Simulation summary

r2SCAN+rVV10 run on PdSCl2 (space group P-1) finished: E_hull = 14 meV/atom, cohesive energy Ec = 3.07 eV per atom, ρ_calc = 3.91 g/cc
r2SCAN run on Ni12GaSi3 (space group P4/mmm) finished: (ρλ)_max (worst transport axis) = 30.0 ×10⁻¹⁶ Ω m², current spin polarisation P = 14 %